DFT results

cubic Ni3B7O13Br | r²SCAN | net magnetic moment: 0.0 μB/atom
tetragonal AgMg2(PO4)2 (I4cm, No. 108) | r²SCAN | net magnetic moment: 0.0 μB/atom